PBEsol ΔSCF on r2SCAN+rVV10 geometries run on α-cristobalite SiO2(101) surface with 4.9 Cl atoms per nm², O atom (bonded to Si and Cl of the surface) of reacted atomic O (turned into ClO (with Cl from the slab, on Si)), θ = 0.61 nm⁻² (remark: its lab check passed, but had no case like this; other products may be lower; less sure, as electrons probably drifted into a level that the hole pulls down) finished: O 1s BE (vs. E_vac of the adsorbate-free surface, one-point calibration to experiment) = 539.29 eV, O 1s core-level shift with respect to the substrate line = 0.88 eV